Calculated properties

[optB88-vdW] Mo2VTe6 [No. 12] (remark: doubtful: it includes the strain energy of another functional's geometry): formation energy from the elements = -0.17 eV per atom
[PET-MAD-S 1.6 (machine-learned potential)] MgZrIn [No. 129]: formation energy from the elements = -0.19 eV per atom
[PBE+U] SrFeVF7 [No. 5]: formation energy from the elements = -3.31 eV per atom
[vdW-DF3-opt1] Y2AlBN4 [P-6m2] (remark: doubtful: it includes the strain energy of another functional's geometry): formation energy from the elements = -0.60 eV per atom
[PBEsol+D3(BJ)] Sr6CSeCl6 [P4/mmm] (remark: doubtful: it includes the strain energy of another functional's geometry): formation energy from the elements = -1.90 eV per atom
[r2SCAN+D3(BJ)] C12H4I4O2S4 [No. 2]: formation energy from the elements = 0.02 eV per atom
[GGA-PBEsol] Hf3Zr2N4 [No. 12]: formation energy from the elements = -1.80 eV per atom
[r²SCAN] RbCoGaF6 [No. 162]: formation energy from the elements = -2.59 eV per atom
[r²SCAN] La3Co2Zn2 [No. 12] (remark: doubtful: it includes the strain energy of another functional's geometry): formation energy from the elements = -0.14 eV per atom
[r²SCAN] ordered Cs0.5K1.5S [No. 122]: formation energy from the elements = -1.23 eV per atom
[MS1] KBaAgHfS4 [No. 112]: formation energy from the elements = -1.38 eV per atom
[SevenNet-0 (machine-learned potential)] CsSnF3 [No. 161]: formation energy from the elements = -2.50 eV per atom